Simulation summary

Formula  System  Method  Remark  Quadrupole coupling C_Q of ¹⁷O [MHz]  Field-gradient asymmetry η
amorphous InGaZnO$_{4}$  O atom (bonded to 2 In, 1 Ga and 1 Zn; 3.32 Å from the defect) at an O vacancy (charge 0; the missing O was bonded to 2 Ga and 1 Zn; nearest metals Ga at 1.3 Å, Zn at 1.9 Å, Ga at 2.5 Å, Ga at 3.1 Å and Zn at 3.4 Å)  r2SCAN  such values missed their lab check; a learned potential made the glass  2.46  0.67